We ran SOGGA11 on SrMgZn2Ga (space group Imm2, #44) and found that its ΔEf is -0.3 eV per atom.

When Rb2PdF6 (space group P-3m1, #164) is calculated with HSE06 hybrid DFT, the ΔEf is -2.2 eV per atom.

We ran HSE06 hybrid DFT on CaIrSn (space group P4/nmm, #129) and found that its ΔEf is -0.6 eV per atom.

We ran r2SCAN meta-GGA on CdBiS2I (space group C2/m, #12) and found that its ΔEf is -0.6 eV per atom.

When Sn4TiS4Se6 (space group P3m1, #156) is calculated with PET-OMAD-S+D3(BJ) (machine-learned potential), the ΔEf is -0.6 eV per atom.

We ran GGA-PBEsol on MoPt2Ni (space group P4/mmm, #123) and found that its ΔEf is -0.2 eV per atom.

We ran r2SCAN meta-GGA on ScWO4 (space group Cmmm, #65) and found that its ΔEf is -2.8 eV per atom.

We ran DFT-LDA on InAl3P3As (space group P3m1) (remark: doubtful: it includes the strain energy of another functional's geometry) and found that its ΔEf is -0.4 eV per atom.

When In3Ga2PAs4 (space group Imm2, #44) is calculated with r2SCAN meta-GGA, the ΔEf is -0.4 eV per atom.

When IrCu2 (space group Immm, #71) is calculated with GGA-PBEsol, the ΔEf is 0.2 eV per atom.

We ran vdW-DF3-opt1 on Al3GaS4Se2 (space group Cm, #8) and found that its ΔEf is -1.0 eV per atom.

When ScInAl2N4 (space group P-4m2, #115) is calculated with rSCAN (remark: doubtful: it includes the strain energy of another functional's geometry), the ΔEf is -1.2 eV per atom.

When delafossite RhPdO2 is calculated with r2SCAN meta-GGA, the ΔEf is -0.7 eV per atom.

We ran PET-OMat-S+D3(BJ) (machine-learned potential) on BeMgSn2As4 (space group I-4, #82) and found that its ΔEf is -0.2 eV per atom.

When MgHg2O3 (space group Pmm2, #25) is calculated with r2SCAN meta-GGA, the ΔEf is -1.1 eV per atom.

We ran HSE06 hybrid DFT on Ni2ZnGe (space group Fm-3m) (remark: doubtful: it includes the strain energy of another functional's geometry) and found that its ΔEf is -0.3 eV per atom.

When Ga5P4As (space group R3m, #160) is calculated with AM05, the ΔEf is -0.4 eV per atom.

We ran r2SCAN+rVV10 on Sn4S5O (space group Cm) and found that its ΔEf is -0.7 eV per atom.

When IrCu3 (space group I4/mmm, #139) is calculated with r2SCAN meta-GGA, the ΔEf is 0.1 eV per atom.

We ran HSE06 hybrid DFT on HgInAlTe4 (space group I-4, #82) and found that its ΔEf is -0.5 eV per atom.

We ran rVV10 on HfMoS4 (space group Pm, #6) and found that its ΔEf is -1.1 eV per atom.

When WTi5N3 (space group P3m1, #156) is calculated with vdW-DF2, the ΔEf is -1.0 eV per atom.

When CuHg2GaTe3S (space group Cm, #8) is calculated with vdW-DF3-opt1, the ΔEf is -0.2 eV per atom.

When Zn2SnSiO6 (space group R3, #146) is calculated with RPA@r2SCAN, the ΔEf is -2.1 eV per atom.